Computed values

crystal	space group	system	functional	result
tetragonal YIn2Al	P4/mmm	-	HSE12s	lowest Γ-point phonon frequency excluding acoustic modes (imaginary reported as negative) 94.52 cm^-1
TiAuIn2	P4/mmm	-3.6% uniaxial strain along [001]	DFT-HSE06	lowest Γ-point phonon frequency excluding acoustic modes (imaginary reported as negative) 53.94 cm^-1
AgCNS	Pnnm	-0.75% biaxial strain in the (001) plane	DFT-r2SCAN	lowest Γ-point phonon frequency excluding acoustic modes (imaginary reported as negative) 12.60 cm^-1
hexagonal Cd2ZnS3	P63mc	-	DFT-r2SCAN	lowest Γ-point phonon frequency excluding acoustic modes (imaginary reported as negative) 26.82 cm^-1
monoclinic Ba2HgO2Br2	C2/m	-	DFT-PBEsol	lowest Γ-point phonon frequency excluding acoustic modes (imaginary reported as negative) 61.28 cm^-1; average electronic part of the relative permittivity 4.028; zero-frequency electronic refractive index (directional average) 2.007
rhombohedral AgTaCl6	R-3	-	BEEF-vdW	lowest Γ-point phonon frequency excluding acoustic modes (imaginary reported as negative) 31.03 cm^-1
RuNiAg2	Fm-3m	-	PET-OMat-S (machine-learned potential)	lowest Γ-point phonon frequency excluding acoustic modes (imaginary reported as negative) 109.6 cm^-1
Hf3S2SeTe3	R3	-3% biaxial strain in the (0001) plane	r2SCAN+D3(BJ)	lowest Γ-point phonon frequency excluding acoustic modes (imaginary reported as negative) 67.29 cm^-1